{"formula": "TaAu intermetallic", "sg": "P4/mmm", "case": "(1 0 0) slab", "xc": "r2SCAN", "surface energy [J/m2]": 2.14}
{"formula": "Ag16ZnGa8Al7Te32", "sg": "I-4", "xc": "r2SCAN+rVV10", "density [g/cm³]": 5.69, "energy above competing phases [meV/atom]": 5, "cohesive energy [eV/atom]": 3.18, "states at Fermi level [per eV per atom]": 0.18}
{"formula": "Cd3Te2Se", "sg": "Cc", "case": "(010) surface", "xc": "r2SCAN+rVV10", "surface energy [J/m2]": 0.40}
{"formula": "magnesium zirconium nitride MgZrN2", "sg": "P3m1", "xc": "HSE06", "calculated least direct gap [eV]": 4.15, "calculated band gap with spin-orbit coupling [eV]": 3.29}